Formula	Space group	Method	Result
SrMg2Bi2	P-3m1	r2SCAN+rVV10	average electron effective mass 0.22 m₀
Fe₇Ge	I4/mmm	r²SCAN	germanium site moment -0.13 Bohr magnetons
Ca₃CdBr₆Cl₂	C2/m	r2SCAN+rVV10	effective mass of electrons along the crystallographic b axis 0.41 m₀; electron effective mass perpendicular to the bc plane 0.45 m₀; me* along c 0.99 m₀
α-Se₂Br₂	-	r2SCAN+rVV10	VB1–VB2 splitting 0.00 eV
TiPd₈Al₂	Immm	r²SCAN	formation enthalpy -0.66 eV per atom
Y₂Rh₃Cu	R3̄m	r²SCAN	mean net atomic charge of Y from Bader analysis 1.61 e; mean net atomic charge of Rh from Bader analysis -0.99 e; mean net atomic charge of Cu from Bader analysis -0.26 e
LaAc₂P₃	Immm	r2SCAN+rVV10	formation enthalpy -1.76 eV per atom
Cs₂AgBr₂F₂	Cmce	r2SCAN+rVV10	maximum integrated spin magnetization within an atomic sphere 0.43 Bohr magnetons; energy difference E_non-AM − EAM between the most stable non-altermagnetic and altermagnetic orders -7.9 meV per magnetic atom
V₃W₄Mo₄	C2/m	r²SCAN	density of electronic states at εF 0.44 per eV per atom
C₁₃H₁₀N₂O₄	P1̄	r2SCAN+rVV10	N 2p electron count per atom (filled states) 1.9; mean energy of the filled nitrogen 2p states measured from the valence band edge -7.58 eV
Th₂FeB₁₀	Pbam	r²SCAN	color coordinate L* 69; a* (CIELAB colour) -1; b* 1; C* 1
ordered Cd₀.₅Zn₀.₅GeAs₂	I4̄	r2SCAN with spin–orbit coupling	SOC-induced split-off energy of the valence band 0.31 eV; spin splitting of the valence band 2 meV; valence-band linear Rashba/Dresselhaus spin-splitting coefficient 0.24 eV Å; spin splitting of the conduction band 0.00 meV
MgPaI6	C2/m	r2SCAN+rVV10	spin splitting between the valence band edges 1.17 eV; absolute difference between majority- and minority-spin CBM energies 0.53 eV
Pt2B	P21/c	r²SCAN	free-carrier plasma frequency 5.81 eV; rms Fermi velocity ⟨v_F²⟩^(1/2) 8.06 ×10⁵ m/s; ρ0λ product 12.5 ×10⁻¹⁶ Ω m²; lowest free-carrier plasma energy 5.43 eV; maximum Drude plasma frequency 6.11 eV; electrical resistivity times electron mean free path (ρ·λ) for transport along the best axis 11.8 ×10⁻¹⁶ Ω m²
YNiGa2Al4	P4/mmm	r²SCAN	reflectance trough wavelength 650 nm; minimum reflectance of the dip 52 %
Tl₂TcCl₄F₂	C2/m	r2SCAN+rVV10 shifted to the HSE06 gap	n(0) 2.08; optical dielectric constant 4.33; real refractive index (589 nm) 2.17; long-wavelength birefringence 0.216; Δn at 589 nm 0.273; νd 14
CrMnAl₂	P4mm	r²SCAN	average volume per atom 13.8 Å³/atom
CsMgMoF₆	Imma	HSE	theoretical minimum direct band gap 4.16 eV
ZrSe2Br2	P-1	r²SCAN	Eg (r2SCAN, no SOC) 1.48 eV
Y3Ir4Ge13	Pm-3n	r²SCAN	4d-projected local density of states at the Fermi level per eV per yttrium atom 0.35; 5d-projected local density of states at the Fermi level per eV per iridium atom 0.24; 4s-projected local density of states at the Fermi level per eV per germanium atom 0.048; 4p-projected local density of states at the Fermi level per eV per germanium atom 0.29
RaNH	I4mm	r²SCAN	E_above_hull 0.0 meV atom⁻¹; cohesive energy Ec 3.47 eV per atom; density ρ 6.94 g/cm3; spin-orbit-corrected formation energy per atom -0.607 eV per atom
CaMgBe₂H₈	P3̄	r²SCAN	average volume per atom 9.3 Å³/atom
C₂H₈BiGeNS₄	P2₁	r2SCAN+rVV10	a-axis electron effective mass 0.67 m₀; effective mass of electrons along the crystallographic b axis 1.4 m₀; conduction-band effective mass normal to the (001) plane 41 m₀
Ca₄PbPo₅	I4/mmm	r2SCAN+rVV10	mean net atomic charge of Ca from Bader analysis 1.46 e; mean net atomic charge of Pb from Bader analysis 0.65 e; mean net atomic charge of Po from Bader analysis -1.29 e